DFT results

## Te2SO4F6 (P2_12_12_1, No. 19)
r2SCAN shifted to the HSE06 gap results
direct absorption edge (α = 1 μm⁻¹): 5.74 eV
theoretical E_onset − Eg: 0.08 eV
direct absorption edge (α = 10 μm⁻¹): 5.81 eV
direct absorption coefficient at 589 nm: 0.00 per μm
limiting efficiency of a 0.5-micrometre-thick solar cell based on the direct absorption spectrum: 0.0 %

## ilmenite-type sodium niobium oxide
r2SCAN shifted to the HSE06 gap results
direct absorption edge (α = 1 μm⁻¹): 5.70 eV
theoretical E_onset − Eg: 0.04 eV
direct absorption edge (α = 10 μm⁻¹): 5.94 eV
direct absorption coefficient at 589 nm: 0.00 per μm
limiting efficiency of a 0.5-micrometre-thick solar cell based on the direct absorption spectrum: 0.0 %

## Rh3Tl2RbF12 (R-3m, No. 166)
r2SCAN shifted to the HSE06 gap results
direct absorption edge (α = 1 μm⁻¹): 3.41 eV
theoretical E_onset − Eg: 0.17 eV
direct absorption edge (α = 10 μm⁻¹): 3.67 eV
direct absorption coefficient at 589 nm: 0.00 per μm
limiting efficiency of a 0.5-micrometre-thick solar cell based on the direct absorption spectrum: 1.7 %

## K3LaB2O6 (Pnnm, No. 58)
r2SCAN shifted to the HSE06 gap results
direct absorption edge (α = 1 μm⁻¹): 6.01 eV
theoretical E_onset − Eg: 1.32 eV
direct absorption edge (α = 10 μm⁻¹): 6.82 eV
direct absorption coefficient at 589 nm: 0.00 per μm
limiting efficiency of a 0.5-micrometre-thick solar cell based on the direct absorption spectrum: 0.0 %

## C11H10ClNO2S (P-1)
r2SCAN+rVV10 shifted to the HSE06 gap results
direct absorption edge (α = 1 μm⁻¹): 4.66 eV
theoretical E_onset − Eg: 0.01 eV
direct absorption edge (α = 10 μm⁻¹): 4.85 eV
direct absorption coefficient at 589 nm: 0.00 per μm
limiting efficiency of a 0.5-micrometre-thick solar cell based on the direct absorption spectrum: 0.0 %

## C13H19NO3 (P21)
r2SCAN+rVV10 shifted to the HSE06 gap results
direct absorption edge (α = 1 μm⁻¹): 4.67 eV
theoretical E_onset − Eg: 0.15 eV
direct absorption edge (α = 10 μm⁻¹): 5.08 eV
direct absorption coefficient at 589 nm: 0.00 per μm
limiting efficiency of a 0.5-micrometre-thick solar cell based on the direct absorption spectrum: 0.0 %

## SnTl6Cl8 (R-3, No. 148)
r2SCAN+rVV10 shifted to the HSE06 gap results
direct absorption edge (α = 1 μm⁻¹): 3.61 eV
theoretical E_onset − Eg: 0.07 eV
direct absorption edge (α = 10 μm⁻¹): 3.67 eV
direct absorption coefficient at 589 nm: 0.00 per μm
limiting efficiency of a 0.5-micrometre-thick solar cell based on the direct absorption spectrum: 0.8 %

## FeCsF4 (Pmma, No. 51)
r2SCAN+U shifted to the HSE06 gap results
direct absorption edge (α = 1 μm⁻¹): 5.09 eV
theoretical E_onset − Eg: 0.21 eV
direct absorption edge (α = 10 μm⁻¹): 5.72 eV
direct absorption coefficient at 589 nm: 0.00 per μm
limiting efficiency of a 0.5-micrometre-thick solar cell based on the direct absorption spectrum: 0.0 %

## tin(IV) sulfite (P2_1/c, No. 14)
r2SCAN shifted to the HSE06 gap results
direct absorption edge (α = 1 μm⁻¹): 4.85 eV
theoretical E_onset − Eg: 0.47 eV
direct absorption edge (α = 10 μm⁻¹): 5.26 eV
direct absorption coefficient at 589 nm: 0.00 per μm
limiting efficiency of a 0.5-micrometre-thick solar cell based on the direct absorption spectrum: 0.0 %

## Pb3Mn3TeO14P2 (P321, No. 150)
r2SCAN+U shifted to the HSE06 gap results
direct absorption edge (α = 1 μm⁻¹): 4.23 eV
theoretical E_onset − Eg: 0.76 eV
direct absorption edge (α = 10 μm⁻¹): 5.53 eV
direct absorption coefficient at 589 nm: 0.00 per μm
limiting efficiency of a 0.5-micrometre-thick solar cell based on the direct absorption spectrum: 0.0 %

## C13H9BrF3N (P2_1/m, No. 11)
r2SCAN+rVV10 shifted to the HSE06 gap results
direct absorption edge (α = 1 μm⁻¹): 3.76 eV
theoretical E_onset − Eg: 0.09 eV
direct absorption edge (α = 10 μm⁻¹): 4.01 eV
direct absorption coefficient at 589 nm: 0.00 per μm
limiting efficiency of a 0.5-micrometre-thick solar cell based on the direct absorption spectrum: 0.4 %

## AlCu2BS4 (I-4, No. 82)
r2SCAN shifted to the HSE06 gap results
direct absorption edge (α = 1 μm⁻¹): 3.58 eV
theoretical E_onset − Eg: 0.58 eV
direct absorption edge (α = 10 μm⁻¹): 3.92 eV
direct absorption coefficient at 589 nm: 0.00 per μm
limiting efficiency of a 0.5-micrometre-thick solar cell based on the direct absorption spectrum: 1.5 %

## strontium zinc oxysulfide (P6_3mc, No. 186)
r2SCAN shifted to the HSE06 gap results
direct absorption edge (α = 1 μm⁻¹): 3.84 eV
theoretical E_onset − Eg: 0.02 eV
direct absorption edge (α = 10 μm⁻¹): 4.45 eV
direct absorption coefficient at 589 nm: 0.00 per μm
limiting efficiency of a 0.5-micrometre-thick solar cell based on the direct absorption spectrum: 0.2 %

## C11H11F2NO3 (P21)
r2SCAN+rVV10 shifted to the HSE06 gap results
direct absorption edge (α = 1 μm⁻¹): 4.93 eV
theoretical E_onset − Eg: 0.00 eV
direct absorption edge (α = 10 μm⁻¹): 4.97 eV
direct absorption coefficient at 589 nm: 0.00 per μm
limiting efficiency of a 0.5-micrometre-thick solar cell based on the direct absorption spectrum: 0.0 %

## C18S2F10 (P-1, No. 2)
r2SCAN+rVV10 shifted to the HSE06 gap results
direct absorption edge (α = 1 μm⁻¹): 3.04 eV
theoretical E_onset − Eg: 0.16 eV
direct absorption edge (α = 10 μm⁻¹): 3.09 eV
direct absorption coefficient at 589 nm: 0.00 per μm
limiting efficiency of a 0.5-micrometre-thick solar cell based on the direct absorption spectrum: 4.3 %

## Gd3NbO7 (Cmcm)
r2SCAN shifted to the HSE06 gap results
direct absorption edge (α = 1 μm⁻¹): 4.54 eV
theoretical E_onset − Eg: 0.43 eV
direct absorption edge (α = 10 μm⁻¹): 5.02 eV
direct absorption coefficient at 589 nm: 0.00 per μm
limiting efficiency of a 0.5-micrometre-thick solar cell based on the direct absorption spectrum: 0.0 %

## C27H20Br2O3 (P1, No. 1)
r2SCAN+rVV10 shifted to the HSE06 gap results
direct absorption edge (α = 1 μm⁻¹): 3.78 eV
theoretical E_onset − Eg: 0.12 eV
direct absorption edge (α = 10 μm⁻¹): 4.29 eV
direct absorption coefficient at 589 nm: 0.00 per μm
limiting efficiency of a 0.5-micrometre-thick solar cell based on the direct absorption spectrum: 0.3 %

## Nb2Si2O12S (Cc, No. 9)
r2SCAN shifted to the HSE06 gap results
direct absorption edge (α = 1 μm⁻¹): 4.93 eV
theoretical E_onset − Eg: 0.08 eV
direct absorption edge (α = 10 μm⁻¹): 5.33 eV
direct absorption coefficient at 589 nm: 0.00 per μm
limiting efficiency of a 0.5-micrometre-thick solar cell based on the direct absorption spectrum: 0.0 %

## Ca4Se3Cl2 (C2/m, No. 12)
r2SCAN+rVV10 shifted to the HSE06 gap results
direct absorption edge (α = 1 μm⁻¹): 4.06 eV
theoretical E_onset − Eg: 0.40 eV
direct absorption edge (α = 10 μm⁻¹): 4.41 eV
direct absorption coefficient at 589 nm: 0.00 per μm
limiting efficiency of a 0.5-micrometre-thick solar cell based on the direct absorption spectrum: 0.0 %

## C13H18BrNO2 (P-1, No. 2)
r2SCAN+rVV10 shifted to the HSE06 gap results
direct absorption edge (α = 1 μm⁻¹): 3.96 eV
theoretical E_onset − Eg: 0.13 eV
direct absorption edge (α = 10 μm⁻¹): 4.06 eV
direct absorption coefficient at 589 nm: 0.00 per μm
limiting efficiency of a 0.5-micrometre-thick solar cell based on the direct absorption spectrum: 0.0 %

## C4H7N3O4S (P2_1/c, No. 14)
r2SCAN+rVV10 shifted to the HSE06 gap results
direct absorption edge (α = 1 μm⁻¹): 4.18 eV
theoretical E_onset − Eg: 0.13 eV
direct absorption edge (α = 10 μm⁻¹): 4.34 eV
direct absorption coefficient at 589 nm: 0.00 per μm
limiting efficiency of a 0.5-micrometre-thick solar cell based on the direct absorption spectrum: 0.0 %

## PtSr8Si2O14 (C2, No. 5)
r2SCAN shifted to the HSE06 gap results
direct absorption edge (α = 1 μm⁻¹): 4.18 eV
theoretical E_onset − Eg: 0.14 eV
direct absorption edge (α = 10 μm⁻¹): 5.47 eV
direct absorption coefficient at 589 nm: 0.00 per μm
limiting efficiency of a 0.5-micrometre-thick solar cell based on the direct absorption spectrum: 0.0 %

## Bi3Mn2Sb3O14 (R-3m)
r2SCAN+U shifted to the HSE06 gap results
direct absorption edge (α = 1 μm⁻¹): 2.92 eV
theoretical E_onset − Eg: 0.25 eV
direct absorption edge (α = 10 μm⁻¹): 4.33 eV
direct absorption coefficient at 589 nm: 0.00 per μm
limiting efficiency of a 0.5-micrometre-thick solar cell based on the direct absorption spectrum: 4.8 %

## InZn2SbO6 (R3, No. 146)
r2SCAN shifted to the HSE06 gap results
direct absorption edge (α = 1 μm⁻¹): 3.71 eV
theoretical E_onset − Eg: 0.62 eV
direct absorption edge (α = 10 μm⁻¹): 4.40 eV
direct absorption coefficient at 589 nm: 0.00 per μm
limiting efficiency of a 0.5-micrometre-thick solar cell based on the direct absorption spectrum: 0.9 %